WC gives Sn5S2SeTe2 (I4mm) (remark: doubtful: it includes the strain energy of another functional's geometry) an E_f of -0.33 eV per atom.